First-principles data

Crystal & Case & Theory & Remark & Core-level Ru 3d5/2 binding-energy shift (relative to Ru bonded to 7 C in gaseous Ru(chd)(CO)3, after adding the adsorbate-free surface's work function) [eV] \\
\hline
bare RuAl(110) & Ru atom (bonded to 7 C, and to 2 Al of the surface) of intact adsorbed tricarbonyl(1,3-cyclohexadiene)ruthenium, coverage 1.00 per nm² & RPBE ΔSCF on r2SCAN+rVV10 geometries & not checked against measurements; less sure for a transition metal in a compound & -2.36 \\